Simulation summary

- decomposition of surface-bound Ni(CH3CH(CH3)NCHCHNC(CH3)CH3) to adsorbed Ni and adsorbed CH3CH(CH3)NCHCHNC(CH3)CH3 on nickel (111): rev-vdW-DF2 (remark: DFT didn't follow the whole path) Ni-N distance in the transition state (breaking bond) 2.78 Å, magnitude of the transition state's imaginary frequency (rigid slab) 60 cm-1, net Bader charge on the adsorbate in the transition state -0.56 e, zero-point correction to the forward barrier -0.03 eV